Computed values

Within r2SCAN, Al11MnSr (C2/m, monoclinic) is found to have a stiffness matrix element C44 of 51.5 GPa, a stiffness matrix element C55 of 42.4 GPa, a stiffness matrix element C66 of 49.5 GPa, a stiffness matrix element C15 of 0.1 GPa, a stiffness matrix element C25 of -7.5 GPa and a stiffness matrix element C35 of 3.8 GPa.
triclinic CuO4W was studied in r2SCAN, where its stiffness matrix element C11 equals 191 GPa, its stiffness matrix element C12 equals 108 GPa, its stiffness matrix element C13 equals 106 GPa, its stiffness matrix element C22 equals 290 GPa, its stiffness matrix element C23 equals 113 GPa and its stiffness matrix element C33 equals 196 GPa.
Within r2SCAN, Au2Ca2In3Mg (Cm, monoclinic) is found to have a stiffness matrix element C46 of 1.6 GPa.
Ba2Cu5S6Y (C2/m, monoclinic) was studied in r2SCAN, where its stiffness matrix element C46 equals 0.7 GPa.
K2O18Te4U3 (P-1, triclinic) was studied in r2SCAN, where its stiffness matrix element C44 equals 29.8 GPa, its stiffness matrix element C55 equals 19.8 GPa, its stiffness matrix element C66 equals 25.9 GPa, its stiffness matrix element C14 equals 1.5 GPa, its stiffness matrix element C15 equals -3.0 GPa and its stiffness matrix element C16 equals 2.9 GPa.
CuSc3Te2Zr3 (P-62m, hexagonal) was studied in r2SCAN, where its stiffness matrix element C11 equals 165 GPa, its stiffness matrix element C12 equals 73.2 GPa, its stiffness matrix element C13 equals 52.0 GPa, its stiffness matrix element C33 equals 132 GPa and its stiffness matrix element C44 equals 60.0 GPa.
Ag2Sc3Sn (Cmmm, orthorhombic) was studied in r2SCAN, where its stiffness matrix element C11 equals 132 GPa, its stiffness matrix element C12 equals 42.8 GPa, its stiffness matrix element C13 equals 83.9 GPa, its stiffness matrix element C22 equals 120 GPa, its stiffness matrix element C23 equals 74.6 GPa and its stiffness matrix element C33 equals 91.0 GPa.
Within r2SCAN, AuSn (P21/m) is found to have a stiffness matrix element C44 of 16.0 GPa, a stiffness matrix element C55 of 18.7 GPa, a stiffness matrix element C66 of 32.7 GPa, a stiffness matrix element C15 of -6.8 GPa, a stiffness matrix element C25 of -4.5 GPa and a stiffness matrix element C35 of -8.0 GPa.
Within r2SCAN, CuLaZn (Pmma, orthorhombic) is found to have a stiffness matrix element C11 of 108 GPa, a stiffness matrix element C12 of 46.0 GPa, a stiffness matrix element C13 of 62.5 GPa, a stiffness matrix element C22 of 61.3 GPa, a stiffness matrix element C23 of 50.8 GPa and a stiffness matrix element C33 of 107 GPa.
TmAuIn (P-62m) was studied in r2SCAN, where its stiffness matrix element C11 equals 167 GPa, its stiffness matrix element C12 equals 61.5 GPa, its stiffness matrix element C13 equals 84.6 GPa, its stiffness matrix element C33 equals 105 GPa and its stiffness matrix element C44 equals 67.1 GPa.
ordered Mg0.4Cd0.2Zn0.4Se (Imm2, orthorhombic) was studied in r2SCAN+rVV10, where its stiffness matrix element C11 equals 90.5 GPa, its stiffness matrix element C12 equals 30.8 GPa, its stiffness matrix element C13 equals 49.1 GPa, its stiffness matrix element C22 equals 90.9 GPa, its stiffness matrix element C23 equals 50.0 GPa and its stiffness matrix element C33 equals 75.9 GPa.
Within r2SCAN, Sc6CP2Se3 (C2/m) is found to have a stiffness matrix element C11 of 188 GPa, a stiffness matrix element C12 of 40.2 GPa, a stiffness matrix element C13 of 50.7 GPa, a stiffness matrix element C22 of 196 GPa, a stiffness matrix element C23 of 69.2 GPa and a stiffness matrix element C33 of 182 GPa.